Vac<sub>Bi</sub><sup>×</sup> in Sn<sub>3</sub>Bi<sub>2</sub>Sb<sub>6</sub> [R-3m, no. 166] (Bi-rich) was studied in r2SCAN+rVV10, where its formation enthalpy equals 0.90 eV.
Within r2SCAN+rVV10, a neutral Te vacancy in GaGeTe [R-3m] (Te-rich) is found to have a formation enthalpy of 2.74 eV.